Computed values

## NaLi2GaI4 [I4/mmm]
r²SCAN results
average electron effective mass: 0.27 m_0

## HfRb2Cl2I4 [C2/m]
HSE06 results
remark: doubtful
average electron effective mass: 1.43 m_0